Relaxed structures from a DFT study of Cr at the coincidence interface of Mo(110) with Ti-terminated TiN(111)

They can include metastable forms and reference structures, such as a clean host or a free molecule. Learned potentials proposed many of the starting structures, and made any amorphous part.

A slab (CrMo84N39Ti52, net moment 2.6 μB), relaxed in r2SCAN with the first 40 atoms held:
176
Lattice="7.2762 2.5725 0 -1.819 12.8626 0 0 0 33.65" pbc="T T F"
N 1.835 0.884 12.577
N 0.319 3.456 12.578
N 3.259 3.461 12.578
N 6.189 3.461 12.577
N 1.681 6.017 12.583
N 4.643 6.024 12.578
N 0.082 8.575 12.595
N 3.031 8.578 12.595
N 5.992 8.583 12.59
N -1.424 11.161 12.583
N 1.496 11.155 12.588
N 4.421 11.15 12.592
N 2.935 13.741 12.579
Ti 1.846 2.611 13.77
Ti 4.768 2.605 13.777
Ti 0.226 5.182 13.75
Ti 3.209 5.189 13.752
Ti 6.176 5.189 13.76
Ti 1.546 7.737 13.759
Ti 4.521 7.745 13.751
Ti -0.001 10.304 13.781
Ti 2.92 10.304 13.777
Ti 5.861 10.306 13.769
Ti -1.424 12.889 13.78
Ti 1.472 12.885 13.781
Ti 4.369 12.88 13.781
Mo 1.382 1.33 16.116
Mo 5.931 3.897 16.137
Mo -0.294 6.532 16.12
Mo 2.426 6.517 16.117
Mo 5.132 6.501 16.129
Mo -1.203 9.114 16.118
Mo 1.534 9.121 16.127
Mo 4.26 9.118 16.127
Mo 0.562 11.66 16.099
Mo 3.323 11.675 16.106
Mo 2.311 14.204 16.103
Mo 5.072 14.217 16.098
Mo 0.544 3.909 16.151
Mo 3.229 3.897 16.155
Cr 1.591 11.188 4.375
Ti 1.795 2.599 6.495
Ti 4.732 2.597 6.494
Ti 0.254 5.179 6.493
Ti 3.191 5.181 6.495
Ti 6.133 5.174 6.492
Ti 1.645 7.773 6.483
Ti 4.583 7.754 6.492
Ti 0.122 10.333 6.519
Ti 3.025 10.335 6.523
Ti 5.979 10.33 6.495
Ti -1.411 12.879 6.486
Ti 1.512 12.871 6.521
Ti 4.43 12.883 6.482
N 0.342 1.741 7.625
N 3.278 1.754 7.636
N 1.742 4.317 7.627
N 4.68 4.316 7.626
N 0.196 6.891 7.624
N 3.134 6.892 7.626
N 6.077 6.891 7.625
N 4.54 9.455 7.635
N 5.919 12.028 7.635
N 4.398 14.604 7.625
N 1.59 9.456 7.66
N 0.052 12.033 7.661
N 2.995 12.033 7.664
Ti 0.291 3.459 8.846
Ti 3.229 3.461 8.848
Ti 6.166 3.458 8.846
Ti 1.683 6.032 8.846
Ti 4.627 6.031 8.846
Ti 6.018 8.599 8.848
Ti 1.823 0.889 8.857
Ti 0.132 8.592 8.858
Ti 3.08 8.594 8.858
Ti -1.409 11.167 8.856
Ti 1.533 11.169 8.886
Ti 4.477 11.165 8.861
Ti 2.941 13.751 8.858
N 1.788 2.603 10.112
N 4.723 2.603 10.113
N 0.243 5.167 10.11
N 3.186 5.171 10.109
N 6.128 5.17 10.108
N 1.625 7.737 10.116
N 4.574 7.737 10.113
N 0.075 10.309 10.126
N 3.019 10.307 10.128
N 5.958 10.306 10.121
N -1.442 12.888 10.115
N 1.49 12.891 10.124
N 4.42 12.884 10.121
Ti 0.353 1.743 11.384
Ti 3.289 1.741 11.386
Ti 1.744 4.31 11.378
Ti 4.69 4.313 11.381
Ti 0.169 6.867 11.376
Ti 3.118 6.872 11.373
Ti 6.071 6.878 11.374
Ti 1.562 9.438 11.382
Ti 4.5 9.439 11.379
Ti 0.049 12.025 11.386
Ti 2.977 12.02 11.384
Ti 5.906 12.017 11.381
Ti 4.4 14.602 11.383
Mo 2.362 2.641 18.341
Mo 5.093 2.641 18.331
Mo 0.579 7.797 18.343
Mo -0.346 10.374 18.318
Mo 2.39 10.373 18.323
Mo 5.124 10.372 18.331
Mo -1.271 12.935 18.322
Mo 1.461 12.94 18.316
Mo 4.195 12.944 18.316
Mo -0.367 2.645 18.351
Mo 1.465 5.224 18.371
Mo 4.184 5.221 18.363
Mo 3.304 7.796 18.357
Mo 6.023 7.797 18.369
Mo 1.463 1.359 20.56
Mo 0.561 3.932 20.572
Mo 3.287 3.93 20.569
Mo 6.012 3.93 20.564
Mo -0.352 6.513 20.569
Mo 2.378 6.511 20.571
Mo 5.109 6.507 20.573
Mo -1.256 9.084 20.556
Mo 1.471 9.085 20.56
Mo 4.197 9.086 20.565
Mo 0.561 11.653 20.552
Mo 3.292 11.654 20.553
Mo 2.374 14.223 20.556
Mo 5.105 14.224 20.553
Mo -0.35 2.649 22.801
Mo 2.38 2.648 22.799
Mo 5.109 2.648 22.795
Mo 1.47 5.223 22.801
Mo 4.198 5.223 22.801
Mo 0.56 7.796 22.798
Mo 3.288 7.796 22.799
Mo 6.017 7.796 22.8
Mo -0.351 10.367 22.79
Mo 2.378 10.368 22.792
Mo 5.107 10.369 22.795
Mo -1.259 12.938 22.793
Mo 1.469 12.938 22.792
Mo 4.197 12.939 22.791
Mo 1.471 1.361 25.035
Mo 0.561 3.934 25.04
Mo 3.29 3.934 25.039
Mo 6.019 3.933 25.037
Mo -0.351 6.51 25.039
Mo 2.378 6.509 25.04
Mo 5.107 6.508 25.041
Mo -1.261 9.083 25.034
Mo 1.467 9.084 25.036
Mo 4.196 9.083 25.038
Mo 0.56 11.654 25.032
Mo 3.288 11.655 25.033
Mo 2.38 14.225 25.033
Mo 5.108 14.226 25.032
Mo -0.346 2.65 27.162
Mo 2.383 2.649 27.162
Mo 5.111 2.649 27.162
Mo 1.471 5.223 27.162
Mo 4.201 5.223 27.162
Mo 0.557 7.796 27.162
Mo 3.286 7.796 27.162
Mo 6.016 7.796 27.162
Mo -0.352 10.368 27.16
Mo 2.376 10.368 27.161
Mo 5.104 10.369 27.161
Mo -1.257 12.939 27.161
Mo 1.47 12.939 27.16
Mo 4.196 12.939 27.16
